Compound  Case  Method  Remark  Result
product complex (PC) for the ligand exchange InCl3(g) + AlI3(g) → InCl2I(g) + AlClI2(g)  singlet  ωB97X-D3(BJ)  -  d(In–Cl) for the bond broken by the reaction 4.24 Å; Mayer bond order (MBO) of the In–Cl bond cleaved during the reaction 0.00; d(Al–I) for the bond broken by the reaction 4.77 Å; Mayer bond order (MBO) of the Al–I bond cleaved during the reaction 0.00; separation of the indium and iodine atoms between which the reaction forms a bond 2.58 Å; MBO(In–I) for the bond formed during the reaction 1.15
gaseous InCl3(NCMe)  NCMe: acetonitrile  PBE0-D3(BJ)  -  d_In-Cl (central atom-ligand bond) 2.324 Å; d_In-N (central atom-ligand bond) 2.289 Å; partial charge on the central In from IAO population analysis 0.99 e; net atomic charge of the central indium atom by Bader partitioning 1.70 e
gaseous InCl2(NC4H8)⁺  doublet, cation of: dichloro(pyrrolidino)indium  ωB97X-D3(BJ)  the ion is at best metastable  distance between the central In atom and a coordinating Cl atom 2.247 Å; R_In–N 2.156 Å; Cl–In–Cl angle 143 °; Cl-In-N bond angle 108 °
gas-phase silyl-transfer TS leading from the reactants InCl3 and Si2H6 to the products In(SiH3)Cl2 and SiH3Cl  singlet path  ωB97X-D3(BJ)  -  In···Cl separation in the bond undergoing cleavage 2.47 Å; Mayer bond order for the In-Cl bond being cleaved 0.54; length of the breaking Si–Si bond 2.66 Å; Mayer bond-order index for the dissociating Si-Si bond 0.54; length of the forming In–Si bond 2.66 Å; BO_Mayer(In–Si) of the forming bond 0.52
gaseous InCl2  name: indium dichloride  ωB97X-D3(BJ)  -  distance between the central In atom and a coordinating Cl atom 2.337 Å; Cl–In–Cl angle 118 °
gaseous InCl(NH2)2⁺  doublet, cation of: diamidochloroindium  ωB97X-D3(BJ)  -  R_In–Cl 2.238 Å; shortest central atom–ligand distance d(In–N) 1.952 Å; maximum In–N distance (central atom to ligand) 2.272 Å; smallest Cl–In–N bond angle 99 °; widest Cl–In–N angle 154 °; N–In–N angle 106 °
gaseous InCl2⁺  singlet, cation of: indium dichloride  ωB97X-D3(BJ)  -  distance between the central In atom and a coordinating Cl atom 2.195 Å; Cl–In–Cl angle 180 °
gaseous InCl2(OSiH3)⁻  doublet, anion of: dichloro(siloxo)indium  ωB97X-D3(BJ)  -  distance between the central In atom and a coordinating Cl atom 2.435 Å; R_In–O 2.055 Å; Cl–In–Cl angle 109 °; smallest Cl–In–O bond angle 103 °; widest Cl–In–O angle 106 °
reaction InCl3(g) + SiH2Cl2(g) → In(SiHCl2)Cl2(g) + HCl(g)  -  ωB97X-D3(BJ)  -  r(In–Cl) of the reacting bond in the first reactant 2.28 Å; Mayer bond order of the reacting In-Cl bond in the first reactant 1.06; Hirshfeld stockholder charge of the first reactant's indium atom 0.67 e; second reactant's reacting H–Si bond length 1.47 Å; Mayer bond order (MBO) of the reactive H–Si bond in the second reactant 0.94
pre-reactive complex for the protonolysis reaction InCl3 + HI → InCl2I + HCl in the gas phase  singlet  ωB97X-D3(BJ)  -  d(In–Cl) for the bond broken by the reaction 2.31 Å; Mayer bond order (MBO) of the In–Cl bond cleaved during the reaction 0.98; d(H–I) for the bond broken by the reaction 1.61 Å; Mayer bond order (MBO) of the H–I bond cleaved during the reaction 0.96; separation of the indium and iodine atoms between which the reaction forms a bond 2.94 Å; MBO(In–I) for the bond formed during the reaction 0.37
gaseous InCl(AsH3)  name: (arsine)chloroindium  ωB97X-D3(BJ)  -  R_In–Cl 2.438 Å; R_In–As 3.307 Å; As-In-Cl bond angle 71 °
gaseous InCl2(OPh)  -  PBE0-D3(BJ)  -  d_In-Cl (central atom-ligand bond) 2.292 Å; d_In-O (central atom-ligand bond) 1.974 Å; partial charge on the central In from IAO population analysis 1.16 e; net atomic charge of the central indium atom by Bader partitioning 1.71 e
gaseous InCl2(NC4H8)⁻  doublet, anion of: dichloro(pyrrolidino)indium  ωB97X-D3(BJ)  -  distance between the central In atom and a coordinating Cl atom 2.454 Å; R_In–N 2.111 Å; Cl–In–Cl angle 110 °; smallest Cl–In–N bond angle 103 °; widest Cl–In–N angle 104 °
gas-phase ligand exchange between In(CH3)3 and Al(CH3)2Cl to form In(CH3)2Cl and Al(CH3)3  -  ωB97X-D3(BJ)  -  length of the new indium–chlorine bond in the first reaction product 2.36 Å; BO_Mayer(In–Cl) of the new bond in product 1 0.92; q_Hirshfeld(In) in product 1 0.62 e; distance between the newly bonded Al and C atoms in the second product 1.96 Å; Mayer bond order (MBO) of the newly formed Al–C bond in the second product 1.05; Hirshfeld charge of the aluminum atom in the second product 0.59 e
gaseous InCl2(Me-amd)  name: dichloro(N,N'-dimethylacetamidinato)indium  ωB97X-D3(BJ)  -  distance between the central In atom and a coordinating Cl atom 2.317 Å; distance between the central In atom and a coordinating N atom 2.158 Å; Cl–In–Cl angle 116 °; smallest Cl–In–N bond angle 116 °; widest Cl–In–N angle 118 °; N–In–N angle 62 °
product complex (PC) for the ligand exchange InCl3(g) + BH3(g) → InHCl2(g) + BH2Cl(g)  singlet  ωB97X-D3(BJ)  -  d(In–Cl) for the bond broken by the reaction 2.50 Å; Mayer bond order (MBO) of the In–Cl bond cleaved during the reaction 0.49; d(B–H) for the bond broken by the reaction 3.88 Å; Mayer bond order (MBO) of the B–H bond cleaved during the reaction 0.00; separation of the indium and hydrogen atoms between which the reaction forms a bond 1.69 Å; MBO(In–H) for the bond formed during the reaction 0.95